DFT results

HSE06 hybrid DFT gives the scandium–niobium complex (Sc_{Hf}–Nb_{Hf}) in monoclinic HfO2 (remark: shallow levels aren't counted) a highest stable charge state of 1 e and a lowest stable charge state of -2 e.

r2SCAN+rVV10 predicts that the dilute limit of Ge doping in HgTe in F-43m (remark: it replaces Hg) has a solution enthalpy at the solid solubility limit of 0.96 eV and a ΔV of 6.6 Å³ per solute atom.

r2SCAN+rVV10 predicts that Rb2AgAs3Se6 in P21/c has a formation enthalpy of -0.5 eV/atom.

r2SCAN+rVV10 predicts that the (201) surface of SbAsTe3 in C2/m (ending in Te over Te and As) has a surface energy per unit area of 0.2 J/m^2.

r2SCAN meta-GGA gives the (001) surface of La2W2Si2C in C2/m (ending in LaSi over W) a vacuum work function of 2.9 eV.

r2SCAN+U gives the (100) surface plane of Na2MnP2O7 in P-1 (outermost layer O, subsurface MnO) a sphere-integrated magnetisation of the outermost manganese atoms of 4.08 μ_B.

r2SCAN+U on a learned potential's paths predicts that Mn migration by the vacancy mechanism in MnSiO3 in P21/c (charge: 2, path: the easiest that leads in all three directions) has a 3D migration barrier of 2.51 eV.

r2SCAN with HSE06 band edges predicts that a selenium-site vacancy (V_{Se}) in Mg2ZnSeS2 in Cmc21 has a no. of unpaired electrons for defect charge +2 of 0.00, a no. of unpaired electrons for defect charge 0 of 0.00, a no. of unpaired electrons for defect charge -1 of 1 and a no. of unpaired electrons for defect charge -2 of 0.00.